Simulation summary

VASP (PBEsol) predicts that GaP, doped with 10^15.5 cm⁻³ Mg, grown at 600 °C with anion share 0.7 has a log10 of the p-type carrier density in 1/cm³ of 15.50, a solid solubility as log10(atoms/cm³) of 18.10 and a supersaturation of the dopant of -0.654 eV.
HSE (33% exact exchange) defect energies in mass action predicts that InP, doped with 10^18.3 cm⁻³ Zn, grown at 475 °C with anion share 0.33 and 10^−1 bar of hydrogen, annealed at 475 °C has a log10 of the p-type carrier density in 1/cm³ of 17.05 and a log10 of the number of compensating elementary charges per cm³ of 17.84.
HSE (33% exact exchange) defect energies in mass action gives AlSb containing 10^18.7 Zn atoms/cm³, grown at 680 °C and anion richness 0.5 (0 = anion-poor, 1 = anion-rich) a log10 of the p-type carrier density in 1/cm³ of 18.70, a log10 of the number of compensating elementary charges per cm³ of 13.66 and a supersaturation of the dopant of -0.438 eV.
Our DFT code (r2SCAN) gives a 4H-SiC crystal grown in hydrogen (10^−1 bar, 1350 °C, anion share 1) with Al incorporated at 10^20.4 cm⁻³ (remark: hydrogen from H2 or its compound with the anion, whichever gives it the lower chemical potential) a log10 of the p-type carrier density in 1/cm³ of 20.40, an acceptor binding energy of 0.160 eV, a log10 of the number of compensating elementary charges per cm³ of 16.42 and a supersaturation of the dopant of 0.525 eV.